1. LaY2Li3 (P4/mmm): BEEF-vdW density of states within about 0.4 eV of the Fermi energy 1.311 states/eV per atom
2. MnPt7 (I4/mmm, tetragonal): HSE03 density of states within about 0.4 eV of the Fermi energy 0.870 states/eV per atom, highest spin magnetic moment among all atomic sites 4.449 μ_B
3. Mn5Al8 (R3m, rhombohedral): PBEsol+DMFT largest long-lived d-shell local moment in the paramagnetic state 0.761 μ_B, maximum equal-time d-shell moment 2.105 μ_B
4. (11-20)-oriented YAu2In surface (P6_3/mmc, hexagonal), 9.4 Å slab: SOGGA (remark: doubtful: it includes the strain energy of another functional's geometry) specific surface energy 1.2 J/m2
5. (001)-oriented NbPtSi surface (Pnma, orthorhombic), 14.7 Å slab: r2SCAN+rVV10 density of states within about 0.2 eV of the Fermi energy 0.628 states/eV per atom
6. ordered Zr0.75Ti0.25Te2, Bi_{Te} center (next to 1 Ti and 2 Zr) in a sheet, 1 in every 24 substituted: vdW-DF2 work function φ 5.3 eV
7. MnIr2Al3 (P4/mmm, tetragonal): mBEEF net magnetization 0.5 μB per atom
8. SrBiVO5 (P-1, triclinic), Cl_{O} center (site 3 of 5), 1 in every 20 substituted: DD-r2SCANH computed energy separation between the highest filled and lowest empty states 2.684 eV, M_tot per cell 1 μ_B, highest spin magnetic moment among all atomic sites 0.170 μ_B
9. ordered YAs0.5P0.25Sb0.25 (Cmmm, orthorhombic): PET-MAD-S 1.6 (machine-learned potential) bulk elastic modulus 71 GPa
10. (11-20)-oriented HfTaB4 surface (P6/mmm, hexagonal), 7.8 Å slab: HSE12s+SOC computed Eg 0.0 eV
11. ordered Sn0.375Si0.625 (I-42m, tetragonal), Ge_{Sn} center (site 1 of 2), 1 in every 15 substituted: r2SCAN lattice parameter a 5.843 Å, lattice parameter c 11.66 Å, doped-site bond distance d_avg, averaged over the 4 nearest neighbours 2.433 Å, change in cell volume per atom -1.210 %
12. BaPt2InSn (P2_1/m, monoclinic): PBEsol enthalpy of formation -0.8 eV/atom
13. CaZn2Sb2 (Amm2), P substituting for Sb (8-fold site), 1 in 12: SevenNet-0 (machine-learned potential) substitutional energy -0.3 eV
14. Ba2Sr3Ga5Sn (P-6m2, hexagonal), V_{Ga}^{×} center (3-fold site), 33-atom supercell: PBEsol density of states within about 0.4 eV of the Fermi energy 0.391 states/eV per atom
15. (11-20)-oriented CdIn4As4Se surface (R3m, rhombohedral), 8.6 Å slab: SOGGA ionization potential 5.0 eV
16. Y3Au4Ga2 (C2/m, monoclinic): r2SCAN shortest interatomic distance 2.561 Å
17. PbSn2HgTe4 (P2/m): PBEsol density of states within about 0.4 eV of the Fermi energy 0.358 states/eV per atom
18. (100)-oriented ZrTiPd surface (P4/nmm, tetragonal), 7.9 Å slab: LDA work function φ 3.9 eV
19. BaI4 (P-1): LDA computed direct band gap 1.631 eV
20. Ni2Sn2Sb (P21/m): PBEsol average volume per atom 18 A^3/atom
21. BaNi2Ga2 (I4/mmm), (100) surface, 6.2 Å film: HSE06 work function φ 3.2 eV
22. Pt2In3 (P-3m1, trigonal): r2SCAN lattice parameter a 4.562 Å, lattice parameter c 5.580 Å [experiment: a = 4.53, c = 5.51 Å (D5_13)]
23. (11-20)-oriented praseodymium oxysulfide surface (P-3m1, trigonal), 3.9 Å slab: PBEsol net magnetization 0.8 μB per atom
24. La2Rh4ZnGa3 (P-4m2, tetragonal), Ni_{Zn} center, 1 in every 4 substituted: PET-OMat-S (machine-learned potential) substitutional energy 0.9 eV